{"formula": "In5AlAs6", "sg": "P-1", "case": "neutral vacant In site (Va(In)) (site 3 of 3), periodic cell with 36 atoms", "xc": "r2SCAN", "density of states within about 0.4 eV of the Fermi level [states/eV per atom]": 0.414}
{"formula": "PdCu4In", "sg": "F-43m", "case": "Mg substituting for In, 1 in 4", "xc": "AM05", "density of states within about 0.4 eV of the Fermi level [states/eV per atom]": 0.366}